{"compound": "BiSb₂GaTe₆", "space_group": "P1, triclinic", "system": "neutral antisite Te on the Sb sublattice (TeSb) (site 2 of 2), 30-atom supercell, referenced to the pure elements", "method": "DFT (LDA)", "remark": "doubtful: it includes the strain energy of another functional's geometry", "formation energy E_f [eV]": 0.62}
{"compound": "Nb2Cu3Al", "space_group": "P63/mmc", "system": "neutral Cu vacancy, 36-atom cell, from the pure elements", "method": "DFT-PBEsol", "formation energy E_f [eV]": 1.78}
{"compound": "SrTcO₃", "space_group": "Imma, orthorhombic", "system": "neutral O vacancy (VO) (6-fold site), 30-atom supercell, referenced to the pure elements", "method": "r2SCAN+D3(BJ)", "formation energy E_f [eV]": 4.50}
{"compound": "Mg₁₄YSn", "space_group": "Amm2, orthorhombic", "system": "neutral Mg vacancy (VMg) (site 4 of 7), 32-atom supercell, referenced to the pure elements", "method": "DFT-r2SCAN", "formation energy E_f [eV]": 1.02}
{"compound": "In₃Ga₄AlN₈", "space_group": "R3m, rhombohedral", "system": "neutral In vacancy (VIn) (site 3 of 3), 48-atom supercell, referenced to the pure elements", "method": "DFT-PBEsol", "formation energy E_f [eV]": 6.04}
{"compound": "GeSi₃C₃Sn", "space_group": "P3m1, trigonal", "system": "neutral C vacancy (VC) (site 2 of 6), 48-atom supercell, referenced to the pure elements", "method": "DFT-r2SCAN", "formation energy E_f [eV]": 2.77}
{"compound": "magnesium metasilicate", "space_group": "Imm2, orthorhombic", "system": "neutral antisite Mg on the Si sublattice (MgSi) (site 1 of 2), 30-atom supercell, referenced to the pure elements", "method": "DFT (LDA)", "remark": "doubtful: it includes the strain energy of another functional's geometry", "formation energy E_f [eV]": 5.33}
{"compound": "Y8P3Se4S", "space_group": "R-3m", "system": "neutral P interstitial, 32-atom cell, from the pure elements", "method": "DFT-r2SCAN", "formation energy E_f [eV]": 2.22}
{"compound": "W₂Mo", "space_group": "Cmmm, orthorhombic", "system": "neutral Mo vacancy (VMo), supercell of 24 atoms, under tungsten-rich conditions", "method": "r2SCAN-L", "remark": "doubtful: it includes the strain energy of another functional's geometry", "formation energy E_f [eV]": 3.36}
{"compound": "TiNbCo6", "space_group": "Fm-3m", "system": "neutral Nb vacancy, 32-atom cell, from the pure elements", "method": "DFT-r2SCAN", "remark": "doubtful: the cells may be in different spin or electronic states, so their differences needn't come from the stated change", "formation energy E_f [eV]": 0.51}
{"compound": "NbRu₄CuAl₄", "space_group": "Amm2, orthorhombic", "system": "neutral Al vacancy (VAl) (next to 2 Cu and 6 Ru), 40-atom supercell, referenced to the pure elements", "method": "DFT-HSE06", "remark": "doubtful: it includes the strain energy of another functional's geometry", "formation energy E_f [eV]": 3.59}
{"compound": "La2YGaN", "space_group": "P4/mmm", "system": "neutral N vacancy, 30-atom cell, from the pure elements", "method": "r2SCAN+SOC", "remark": "doubtful: it includes the strain energy of another functional's geometry", "formation energy E_f [eV]": 4.41}
{"compound": "Ga₂Al₅As₂Sb₅", "space_group": "R3m, rhombohedral", "system": "neutral antisite Al on the Sb sublattice (AlSb) (site 2 of 5), 42-atom supercell, referenced to the pure elements", "method": "PET-OMat-S (machine-learned potential)", "formation energy E_f [eV]": 2.14}
{"compound": "SrZn₂F₆", "space_group": "P-31m, trigonal", "system": "neutral F vacancy (VF), 27-atom supercell, referenced to the pure elements", "method": "r2SCAN+D4", "formation energy E_f [eV]": 5.92}
{"compound": "Ag₄CuIn", "space_group": "Cm, monoclinic", "system": "neutral antisite Cu on the Ag sublattice (CuAg) (next to 8 Ag and 4 In), 36-atom supercell, referenced to the pure elements", "method": "DFT-PBEsol", "formation energy E_f [eV]": 0.30}
{"compound": "CrPt2Al", "space_group": "P4/mmm", "system": "neutral Cr-on-Al antisite, 32-atom cell, from the pure elements", "method": "DFT-r2SCAN", "remark": "doubtful: the run may have ended in a false, metastable or unconverged electronic or spin state", "formation energy E_f [eV]": 2.00}